crystal & space group & functional & remark & result \\
\hline
Cu$_{2}$Eu$_{2}$CaO$_{6}$ & C2/c, #15 & hybrid DFT (HSE06) & - & calculated direct band gap 1.81 eV \\
Ga$_{9}$Pt$_{2}$Sc$_{3}$ & Immm, #71 & DFT (r2SCAN) & - & calculated energy band gap 0.00 eV \\
Al$_{2}$GaSc & P4/mmm, #123 & DFT (r2SCAN) & metallic, and in good metals electrons carry most of the heat & B/G ratio 1.26; speed of longitudinal sound waves 6.75 km s⁻¹; transverse elastic wave velocity v$_{t}$ 4.19 km s⁻¹; average acoustic velocity 4.62 km s⁻¹; Debye temperature θ$_{D}$ 537 K; theoretical minimum κ$_{L}$ 1.3 W/(m K) \\
Ba2NiRhIn6 & R-3m & DFT (r2SCAN) & - & incompressibility 60 GPa \\